DFT results

an Al vacancy near the interface of Si3N4 on the polar faces of Al0.25Ga0.75N, 5.8 Å into the Al0.25Ga0.75N from interface 1, the metal face, (0001), of Al0.25Ga0.75N against Si3N4, at a site bonded to 4 N by DFT-r2SCAN (remark: one site in one model; a metastable level in HSE06; the defect moves or rebonds away from this site; a broken-symmetry spin state; the same calculation in HSE06 missed its lab check) => ε(+2/+1) − E$_{VBM}$, Al$_{0.25}$Ga$_{0.75}$N 0.60 eV
a Ga dangling bond (backed by three N) with added NH2 near the interface of SiO2 on the polar faces of Al0.25Ga0.75N, 0.6 Å into the Al0.25Ga0.75N from interface 1, the metal face, (0001), of Al0.25Ga0.75N against SiO2 by DFT-r2SCAN (remark: one site in one model; a metastable level in HSE06; a lower structure may be missing; the passivant also bonds to other atoms; its depth differs with its charge; the same calculation in HSE06 missed its lab check) => ε(+2/+1) − E$_{VBM}$, Al$_{0.25}$Ga$_{0.75}$N 0.15 eV